First-principles data

arsenopyrite (FeAsS) / DFT-r2SCAN / formation energy from the elements -0.36 eV per atom
KFr<sub>2</sub>I<sub>3</sub> in No. 164 / r²SCAN+rVV10 / formation energy from the elements -1.68 eV per atom
CrNiSe<sub>4</sub> in No. 10 / r²SCAN+rVV10 / formation energy from the elements -0.48 eV per atom
C<sub>10</sub>H<sub>12</sub>Cl<sub>2</sub>CuN<sub>4</sub>O<sub>2</sub> in No. 2 / r²SCAN+rVV10 / formation energy from the elements -0.23 eV per atom